DFT results

Within DFT-HSE06, rhombohedral Pb4ZnS3Se2 [R3m] (on the lattice of Pb4CdS3Se2) is found to have a mean distance to the nearest neighbour of 2.828 Å and a mean distance from the Zn site to its 6 nearest neighbours of 2.793 Å. Within DFT-PBEsol, KLaSe2 [R-3m] (on the lattice of RbLaSe2) is found to have a mean distance to the nearest neighbour of 3.122 Å and a mean distance from the K site to its 6 nearest neighbours of 3.429 Å. Within DFT-r2SCAN, tetragonal Hf4CoSi [I422] (on the lattice of Ta4CoSi) is found to have a mean distance to the nearest neighbour of 2.580 Å and a mean distance from the Hf site to its 15 nearest neighbours of 2.996 Å. Pb2GeSSe2 [I4mm] (on the lattice of Pb2SnSSe2) was studied in DFT-HSE06, where its mean distance to the nearest neighbour equals 2.722 Å and its mean distance from the Ge site to its 6 nearest neighbours equals 3.012 Å. Within DFT-r2SCAN, B2 PdAl [Pm-3m] (+1.12% shear strain between [110] and [001]) is found to have a mean distance to the nearest neighbour of 2.629 Å, a shortest distance from Pd to its first shell of neighbours of 2.629 Å and a longest distance from Pd to its first shell of neighbours of 2.657 Å. Within DFT-PBEsol, hexagonal TiRu3 [P63/mmc] (on the lattice of MoRu3) is found to have a mean distance to the nearest neighbour of 2.660 Å and a mean distance from the Ti site to its 12 nearest neighbours of 2.688 Å. hexagonal BaAuO2 [P63/mmc] (+2.25% shear strain between [0001] and [11-20]) was studied in DFT-r2SCAN, where its mean distance to the nearest neighbour equals 2.102 Å, its shortest distance from Au to its first shell of neighbours equals 1.911 Å and its longest distance from Au to its first shell of neighbours equals 1.911 Å. Within DFT-r2SCAN, rhombohedral Zr2Cr3Ir [R-3m] (on the lattice of Zr2V3Ir) is found to have a mean distance to the nearest neighbour of 2.742 Å and a mean distance from the Cr site to its 6 nearest neighbours of 2.595 Å. rhombohedral CsBrF6 [R-3m] (on the lattice of CsClF6) was studied in DFT-r2SCAN, where its mean distance to the nearest neighbour equals 2.045 Å and its mean distance from the Br site to its 6 nearest neighbours equals 1.879 Å. tetragonal LiZn2GaO4 [I-42m] (on the lattice of LiZn2AlO4) was studied in DFT-r2SCAN, where its mean distance to the nearest neighbour equals 1.886 Å and its mean distance from the Ga site to its 4 nearest neighbours equals 1.850 Å. tetragonal In3AlP4 [I-42m] (-2.4% biaxial strain in the (100) plane, other dimensions held) was studied in DFT-r2SCAN, where its mean distance to the nearest neighbour equals 2.406 Å, its shortest distance from In to its first shell of neighbours equals 2.508 Å and its longest distance from In to its first shell of neighbours equals 2.524 Å. Within r²SCAN+D3(BJ), monoclinic SnPtS2Te2 [P2/m] (-3.6% uniaxial strain along [100], other dimensions held) is found to have a mean distance to the nearest neighbour of 2.530 Å, a shortest distance from Te to its first shell of neighbours of 2.684 Å and a longest distance from Te to its first shell of neighbours of 2.847 Å.